Computed values

ωB97X-D3(BJ) run on gaseous La(iPr-fmd), name: (N,N'-diisopropylformamidinato)lanthanum (remark: a ground state's spin is unsure) finished: vibrational zero-point energy = 5.897 eV
ωB97X-D3(BJ) run on gaseous PtOF2⁺, doublet, cation of: difluorooxoplatinum finished: vibrational zero-point energy = 0.189 eV
ωB97X-D3(BJ) run on gaseous FeBr(CO), name: bromo(carbonyl)iron finished: vibrational zero-point energy = 0.229 eV, minimum harmonic frequency ω_min = 32 1/cm, maximum harmonic vibrational wavenumber = 2139 1/cm
ωB97X-D3(BJ) run on gaseous Hdmpd⁺, doublet, cation of: 2,4-dimethyl-1,3-pentadiene finished: vibrational zero-point energy = 4.619 eV